r2SCAN on HSE06 geometries run on monoclinic zirconium dioxide [P21/c], Nb incorporated on the Zr sublattice complexed with an O vacancy (Nb_Zr–V_O), charge -1, spin 1, on the O site with 4 Zr at a mean 2.21 Å, about C1 symmetry, nucleus: Zr with 7 O at 2.05 to 2.29 Å, 3.43 Å from the atom with the most spin (remark: hardly checked against measurements for such a metal; the isotropic part lacks core polarization; in a test radical the isotropic part was over 25% off the all-electron value) finished: ⁹¹Zr anisotropic hyperfine coupling constant b (A∥ = a + 2b) = 0.21 MHz